Within r²SCAN, Hf<sub>3</sub>Zr<sub>3</sub>CoIn<sub>2</sub> (P-62m) is found to have a R(589 nm) of 51.29 %, a refractive index n (λ = 589 nm) of 2.935, an extinction coefficient at 589 nm of 2.935, a refractive index n (λ = 193 nm) of 1.556 and an extinction coefficient at 193 nm of 1.951.
Co substituting for C (site 1 of 2) in graphite (C) (P63/mmc) (3.57% Co) was studied in rev-vdW-DF2, where its R(589 nm) equals 27.04 %, its refractive index n (λ = 589 nm) equals 2.634, its extinction coefficient at 589 nm equals 1.112 and its refractive index n (λ = 193 nm) equals 0.978.
Mo2Si (P-31m) was studied in r²SCAN, where its R(589 nm) equals 54.97 %, its refractive index n (λ = 589 nm) equals 4.852, its extinction coefficient at 589 nm equals 2.976, its refractive index n (λ = 193 nm) equals 1.241 and its extinction coefficient at 193 nm equals 2.606.
Within GGA-PBEsol, ordered Ni<sub>4</sub>Zn<sub>1.5</sub>Hg<sub>1.5</sub>Ge (Amm2) is found to have a R(589 nm) of 49.04 %, a refractive index n (λ = 589 nm) of 2.236, an extinction coefficient at 589 nm of 2.661, a refractive index n (λ = 193 nm) of 1.345 and an extinction coefficient at 193 nm of 2.244.
Within GGA-PBEsol, neutral Mg<sub>Ga</sub> in MgYGaS<sub>4</sub> (Imma) (28 atoms per supercell) is found to have a R(589 nm) of 20.62 %, a refractive index n (λ = 589 nm) of 2.660, an extinction coefficient at 589 nm of 0.095, a refractive index n (λ = 193 nm) of 2.524 and an extinction coefficient at 193 nm of 1.762.
Within TASK, Ba<sub>2</sub>Sr<sub>2</sub>SnS<sub>5</sub> (Cm) (remark: doubtful) is found to have a R(589 nm) of 18.96 % and an extinction coefficient at 589 nm of 0.001.
ordered Sr<sub>0.5</sub>Ca<sub>0.5</sub>Cu<sub>2</sub>O<sub>3</sub> (Pmm2) was studied in GGA-PBEsol, where its R(589 nm) equals 21.35 %, its refractive index n (λ = 589 nm) equals 1.497, its extinction coefficient at 589 nm equals 1.174, its refractive index n (λ = 193 nm) equals 1.470 and its extinction coefficient at 193 nm equals 1.035.
Within MS2, Ta3Nb3Pt2 (R32) is found to have a R(589 nm) of 63.29 %, a refractive index n (λ = 589 nm) of 4.154, an extinction coefficient at 589 nm of 4.325, a refractive index n (λ = 193 nm) of 2.037 and an extinction coefficient at 193 nm of 2.722.